{"formula": "Sn2GaSb", "sg": "#122", "case": "(110) surface plane, 6.7 Å thin film", "xc": "PBEsol", "work function φ [eV]": 4.37}
{"formula": "MnSc6As2", "sg": "#189", "case": "(10-10) surface plane, 6.2 Å thin film", "xc": "PBEsol", "work function φ [eV]": 3.11}
{"formula": "TaPd", "sg": "P4/nmm", "case": "(100) surface, 9.8 Å film", "xc": "MS1", "work function φ [eV]": 3.98}
{"formula": "CoAuIn2Sb2", "case": "slab cut parallel to the (11-20) plane, thickness ≈ 9 Å, indices referred to the ordered cell", "xc": "PBEsol", "work function φ [eV]": 4.51}
{"formula": "ZrSc2N3", "sg": "#164", "case": "(10-10) surface plane, 8.3 Å thin film", "xc": "HSE06", "work function φ [eV]": 4.07}
{"formula": "Hf2TiMoSi2", "sg": "P21/m", "case": "(010) surface, 10.5 Å film", "xc": "PBEsol", "work function φ [eV]": 3.84}
{"formula": "Ag3CuIn3", "sg": "P63/mmc", "case": "(10-11) surface, 7.6 Å film", "xc": "PBEsol", "work function φ [eV]": 4.13}
{"formula": "AgC2S2O6F6", "sg": "#2", "case": "atomically thin sheet, 2 layers thick", "xc": "r2SCAN+D3(BJ)", "work function φ [eV]": 7.06}
{"formula": "Cu8Ge", "sg": "#139", "case": "(100) surface plane, 7.6 Å thin film", "xc": "PBEsol", "work function φ [eV]": 4.60}
{"formula": "Zr2MoSi6", "sg": "C222", "case": "(001) surface, 6.7 Å film", "xc": "PBEsol", "work function φ [eV]": 3.45}
{"formula": "K2NiF4-type AgCs2F4", "sg": "#139", "case": "(001) surface plane, 14.4 Å thin film", "xc": "r2SCAN", "work function φ [eV]": 4.31}
{"formula": "Co3Fe5", "sg": "#139", "case": "(100) surface plane, 4.0 Å thin film", "xc": "r2SCAN", "work function φ [eV]": 4.75}